- Sr4N2AtBr (R-3m): r²SCAN shifted to the HSE06 gap+SOC refractive index perpendicular to the c axis at 589 nm 2.38, refractive index along the c axis at 589 nm 2.42
- Pr3Rh4Sn13 (Pm-3n): r²SCAN DOS at E_F with SOC 0.31 per eV per atom
- ScPdZn3 (Pm-3m): r²SCAN nearest-neighbour bond length d(Pd–Zn) 2.60 Å, distance between nearest zinc atoms 2.71 Å, nearest-neighbour bond length d(Sc–Zn) 2.83 Å
- Sr2AgAuBi2 (P3m1): r²SCAN+rVV10 volume-normalized absorption cross section of a small nanosphere in water (400–700 nm) 13 μm²/μm³, volume-normalized absorption cross section of a small nanosphere in water (700–1350 nm) 2.1 μm²/μm³